According to r²SCAN, tetragonal Sr2YPd4Ge3 (space group P-4m2, #115) has a real part of the dielectric constant at a wavelength of 633 nm of -4.7 and an imaginary part of the dielectric function at 633 nm of 12.

According to r²SCAN, BaPd2Al (space group P63/mmc) has a real part of the dielectric constant at a wavelength of 633 nm of -3.2 and an imaginary part of the dielectric function at 633 nm of 7.0.

According to r²SCAN, hexagonal BaLaPd4Sn2 (space group P-6m2, #187) has a real part of the dielectric constant at a wavelength of 633 nm of 1.3 and an imaginary part of the dielectric function at 633 nm of 7.4.

According to r²SCAN, tetragonal Ti2SiP3 (space group P-4m2, #115) has a real part of the dielectric constant at a wavelength of 633 nm of 21 and an imaginary part of the dielectric function at 633 nm of 19.

At the r²SCAN level, tetragonal Cu8Ge (space group I4/mmm, #139) shows a real part of the dielectric constant at a wavelength of 633 nm of -14 and an imaginary part of the dielectric function at 633 nm of 7.4.

At the r²SCAN level, rhombohedral Sc4IrAu2Zn (space group R-3m, #166) shows a real part of the dielectric constant at a wavelength of 633 nm of -2.5 and an imaginary part of the dielectric function at 633 nm of 11.

At the r²SCAN level, Pt2ZnAl3 (space group Pmc21) shows a real part of the dielectric constant at a wavelength of 633 nm of 3.6 and an imaginary part of the dielectric function at 633 nm of 15.

At the r²SCAN level, orthorhombic Dy2Ni3Si5 (space group Ibam, #72) shows a real part of the dielectric constant at a wavelength of 633 nm of 3.8 and an imaginary part of the dielectric function at 633 nm of 18.

According to r²SCAN, tetragonal BaRhPdSi2 (space group I-4m2, #119) has a real part of the dielectric constant at a wavelength of 633 nm of -5.6 and an imaginary part of the dielectric function at 633 nm of 10.

According to r²SCAN, Ba2AuZn7 (space group P-4m2) has a real part of the dielectric constant at a wavelength of 633 nm of -13 and an imaginary part of the dielectric function at 633 nm of 17.

According to r2SCAN+U, trigonal BiCoRhO6 (space group P312, #149) has a real part of the dielectric constant at a wavelength of 633 nm of 0.50 and an imaginary part of the dielectric function at 633 nm of 4.0.

At the r²SCAN level, tetragonal Ba2Zn3Ga4Al (space group P-4m2, #115) shows a real part of the dielectric constant at a wavelength of 633 nm of 0.56 and an imaginary part of the dielectric function at 633 nm of 20.